compound & system & method & remark & result \\
\hline
low quartz (SiO₂) & oxygen vacancy, charge +1, spin 1/2, about C1 symmetry, nucleus: O with 2 Si at 1.61 Å, 4.2 Å from the atom with the most spin, mean of 2 alike & HSE06 & this charge is never the stable one & ¹⁷O A-tensor eigenvalue of smallest magnitude -3.21 MHz; ¹⁷O principal hyperfine coupling constant (middle by magnitude) -3.26 MHz; principal component of A(¹⁷O) with the largest absolute value -4.31 MHz; A_iso^core(¹⁷O) 0.14 MHz \\
nitrided 4H-SiC/SiO₂ stack with (0001) and (000-1) interfaces & Si atom (bonded to 4 O at 1.60 to 1.63 Å; 4.9 Å into the amorphous SiO2 from the interface at the Si face (0001) of 4H-SiC) in a stack & HSE06 & one small model of the interface & ground-state Si partial charge from intrinsic atomic orbitals 1.83 e \\
β-Si₃N₄ & iridium on the silicon site, spin-polarized, total moment 1 μB at charge state 0 and 2 μB at charge state -1 & HSE06 & the spin is unsure; such energies were too low in their lab check & vertical photoluminescence energy for electron capture at charge 0 2.29 eV; vertical photoionization energy for electron emission from charge state -1 3.77 eV; vertical emission energy for recombination of a valence band hole with the defect in charge state -1 2.00 eV; vertical optical transition energy for hole ionization at q = 0 3.48 eV \\
the gas-phase dissociation YI3 → YI2 + I & - & CCSD(T)//ωB97X-D3(BJ) & not checked against measurements & bond cleavage energy at 0 K 3.86 eV \\